bare GaN(10-10), surface Ga atom (bonded to 4 N, and to Al of the adsorbate; 1.1 Å below the adsorbate-free surface's top heavy atom) beside reacted AlCl3 (split into AlCl2 (on Ga and N) and Cl (on Ga)), coverage 1.01 per nm²; PBEsol ΔSCF on r2SCAN+rVV10 geometries (remark: its lab check passed, but had no case like this; other products may be lower); Ga 2p3/2 binding energy shift relative to the substrate peak 0.20 eV
adsorbate-free β-Ga₂O₃(010), surface Ga atom (bonded to 3 O, and to N of the adsorbate; 0.1 Å below the adsorbate-free surface's top heavy atom) beside the adsorbed product of the step NH3 → NH2* + H* (NH3 dissociates at a bond to H), coverage 0.73 × 10¹⁴ cm⁻²; PBEsol ΔSCF on r2SCAN+rVV10 geometries (remark: its lab check passed, but had no case like this; the surface is metastable, as it has a lower form; the product may have lower forms); Ga 2p3/2 binding energy shift relative to the substrate peak 0.75 eV
clean In₀.₅Ga₀.₅As(110) surface, surface Ga atom (bonded to 3 As, and to Cl of the adsorbate; 0.4 Å below the adsorbate-free surface's top heavy atom) beside reacted SiCl4 (split into Cl3Si (on As) and Cl (on Ga)), coverage 0.69 × 10¹⁴ cm⁻²; r2SCAN ΔSCF on r2SCAN+rVV10 geometries (remark: its lab check passed, but had no case like this; the alloy is an ordered stand-in; other products may be lower); Ga 2p3/2 binding energy shift relative to the substrate peak 0.13 eV; initial-state contribution to the Ga 2p3/2 core-level shift relative to the substrate peak -0.21 eV; final-state relaxation term in BE(Ga 2p3/2) − BE(substrate Ga 2p3/2) 0.34 eV